DFT results

SG4 gives the (110) facet of WPd₅Cu₄ in P4/mmm, no. 123 (7.9 Å thick layer) a vacuum work function of 4.78 eV.

rVV10 gives BiI₂Br in P1, no. 1 a V/N of 40.6 Å³ per atom.